Computed values

| crystal | symmetry | functional | result | expt. |
|---|---|---|---|---|
| tetragonal RuAuAl2 | P4/mmm | r²SCAN | field gradient Vzz (Ru) 2.56 ×10²¹ V/m²; field gradient's asymmetry (Ru) 0.00; quadrupole coupling size (Ru) 28.5 MHz; highest NQR line (Ru) 8.55 MHz; field gradient Vzz (Al) 0.31 ×10²¹ V/m²; field gradient's asymmetry (Al) 0.00 | - |
| tetragonal Sr2CuO2ICl | I4mm | r²SCAN+rVV10 | volume 20.1 Å³ per atom | - |
| orthorhombic YAu6In | Pmm2 | r²SCAN | mean Bader charge (Y) 1.84 e; mean Bader charge (Au) -0.47 e; mean Bader charge (In) 0.95 e | - |
| Fr5HF4 | I4/m | r²SCAN+rVV10 | hole mass (in the ab plane) 39 m_e; hole mass (along c) 0.50 m_e | - |
| tetragonal Zr2Ru5AlB2 | P4/mbm | r²SCAN | permittivity at 633 nm (ε1) 11; permittivity at 633 nm (ε2) 17 | - |
| AcCrO4F | C2/m | r²SCAN shifted to the HSE06 gap | refractive index at long wavelengths 1.85; electronic permittivity 3.44; refractive index at 589 nm 1.91; birefringence at long wavelengths 0.083; birefringence at 589 nm 0.093; Abbe number 20 | - |
| Mn7(PO4)6 | P-1 | r²SCAN+U | nearest neighbours (P–O) 1.50 Å; nearest neighbours (Mn–O) 1.83 Å | - |
| orthorhombic SrPdO2 | Cmme | r²SCAN | mean Bader charge (Sr) 1.59 e; mean Bader charge (Pd) 0.78 e; mean Bader charge (O) -1.19 e | - |
| tetragonal LiAuGa2S4 | I-4 | r²SCAN | hole mass (in the ab plane) 2.0 m_e; hole mass (along c) 4.2 m_e | - |
| tetragonal YPd12In3 | P4/mmm | r²SCAN | permittivity at 633 nm (ε1) -1.2; permittivity at 633 nm (ε2) 29 | - |
| triclinic C14H12N2O5 | P-1 | r²SCAN+rVV10 | calculated least direct gap 2.43 eV | - |
| orthorhombic La2AgSn3 | Fmmm | r²SCAN | mean Bader charge (La) 1.44 e; mean Bader charge (Ag) -0.66 e; mean Bader charge (Sn) -0.74 e | - |
| rhombohedral Na2AgBiBr6 | R3 | r²SCAN shifted to the HSE06 gap+SOC | onset of direct absorption at 1 per μm 2.84 eV; calculated onset above band gap 0.23 eV; onset of direct absorption at 10 per μm 2.89 eV; direct absorption at 589 nm 0.00 per μm; efficiency of an ideal solar cell 0.5 μm thick by direct absorption 5.9 % | - |
| monoclinic AuAsTe | Cm | r²SCAN+rVV10 | calculated band gap 0.00 eV | - |
| tetragonal La5BiAs4 | I4/mmm | r²SCAN+rVV10 | elastic constant (C11) 117 GPa; elastic constant (C12) 59.8 GPa; elastic constant (C13) 21.8 GPa; elastic constant (C33) 159 GPa; elastic constant (C44) 28.7 GPa; elastic constant (C66) 67.8 GPa | - |
| monoclinic CuSeO4 | C2/c | r²SCAN | formation energy -0.69 eV per atom | CuSeO4 (phase not stated): formation enthalpy = -114.36 kcal/mol (298 K) |
| La3InTe2 | Immm | r²SCAN+rVV10 | field gradient Vzz (In) 9.09 ×10²¹ V/m²; field gradient's asymmetry (In) 0.46; quadrupole coupling size (In) 170 MHz; highest NQR line (In) 27.8 MHz; field gradient Vzz (Te) -1.44 ×10²¹ V/m²; field gradient's asymmetry (Te) 0.52 | - |
| monoclinic LiPuBr5 | C2/c | r²SCAN+rVV10 shifted to the HSE06 gap | refractive index at 589 nm (along b) 2.22; refractive index at 589 nm (at 44° from c) 2.23; refractive index at 589 nm (at 17° from a) 2.44 | - |
| triclinic C10H18AgN3O6 | P-1 | r²SCAN+rVV10 | hole mass (along a) 2.0 m_e; hole mass (at 17° from the normal to the ab plane) 22 m_e | - |
| monoclinic TlPb2YCl8 | P2/m | r²SCAN+rVV10 | energy above hull 78 meV/atom; cohesive energy 3.73 eV/atom; density 4.36 g/cm³; formation energy with spin-orbit coupling -1.709 eV/atom | - |
| orthorhombic ordered In0.625Ga0.375 | Cmmm | r²SCAN | colour CIELAB (L*) 97; colour CIELAB (a*) 0.00; colour CIELAB (b*) 0.00; colour CIELAB (C*) 0.00 | - |
| Ca2LuReO6 | P21/c | r²SCAN | sizes of spin moments (with spin-orbit coupling, Re) 0.87 μB | - |
| monoclinic Na3Bi(BO3)(PO4) | P21/m | r²SCAN | mean Bader charge (Na) 0.89 e; mean Bader charge (Bi) 2.00 e; mean Bader charge (B) 2.39 e; mean Bader charge (P) 3.85 e; mean Bader charge (O) -1.56 e | - |
| monoclinic La3Au4Ga7 | C2/m | r²SCAN | permittivity at 633 nm (ε1) -9.9; permittivity at 633 nm (ε2) 20 | - |